{"formula": "formation of solid molybdenum from MoCl₅(g) and 5/4 SiH₄(g) with release of 5/4 SiCl₄(g) and 5/2 H₂(g)", "xc": "rev-vdW-DF2", "remark": "this method missed its lab check, putting depositions too far uphill", "electronic reaction energy [eV]": -3.28, "reaction free energy with each gas at 1 bar (200 °C) [eV]": -3.94, "reaction free energy with each gas at 1 bar (300 °C) [eV]": -4.06, "reaction free energy with each gas at 1 bar (400 °C) [eV]": -4.19}
{"formula": "the reaction 2 Ru(Me-amd)2(CO)2(g) + 3/2 Si2H6(g) → Ru2Si3(s) + 4 CH3NCCH2(g) + 4 HCN(g) + 4 CO(g) + 21/2 H2(g)", "case": "Me-amd: N,N'-dimethylacetamidinate", "xc": "RPBE//rev-vdW-DF2", "remark": "this method missed its lab check, putting depositions too far uphill", "electronic reaction energy [eV]": 11.51, "reaction free energy with each gas at 1 bar (200 °C) [eV]": -3.29, "reaction free energy with each gas at 1 bar (300 °C) [eV]": -5.89, "reaction free energy with each gas at 1 bar (400 °C) [eV]": -8.49}